DFT results

orthorhombic tridymite (SiO2) [C2221], +1.5% uniaxial strain along [010] | PBEsol (remark: doubtful) | hole effective mass (harmonic mean over directions) 2.591 m0
Sr6Ru2ZnO12 [C2/m, #12], +2.25% biaxial strain in (001), no Poisson relaxation | PBE | energy difference ΔE with respect to the unstrained lattice 9.900 meV per atom | mean biaxial stress (tension positive) 4.973 GPa
HfV2O6 [C222, #21], (100) biaxial strain, ε = -3% | PBE | D(E) averaged from about 0.2 eV below to about 0.2 eV above E_F 0.252 states/eV per atom | spin polarisation of the electronic states near the Fermi level 98.90 % | maximum local spin moment 0.935 μB | energy difference ΔE with respect to the unstrained lattice 9.675 meV per atom | mean biaxial stress (tension positive) -2.364 GPa
TiTaNbC3 [I4mm, #107], +1% uniaxial deformation along [110] | PBE | D(E) averaged from about 0.2 eV below to about 0.2 eV above E_F 0.335 states/eV per atom | energy difference ΔE with respect to the unstrained lattice 1.936 meV per atom | σ_uniaxial (tensile > 0) 5.852 GPa
ZrPdSn [F-43m, #216] | HSE06 | calculated E_g (direct) 1.444 eV
CuAu-ordered InGaP2 [P-4m2, #115] | GFN1-xTB (tight binding) | elastic constant C44 42.30 GPa | Voigt-Reuss-Hill Poisson ratio ν_VRH 0.302 | H_V (empirical estimate) 4.981 GPa | longitudinal wave speed c_L in a polycrystal 5.227 km/s | transverse elastic wave velocity in the polycrystal 2.785 km/s | θ_D from elastic constants 320.9 K
Sn3S4Se2, 2D sheet | HSE06@PBE | calculated VBM–CBM gap 1.8 eV
cubic zirconium oxysulfide, (001) biaxial strain, ε = +1.5% | PBEsol | conduction-band effective mass 0.95 m0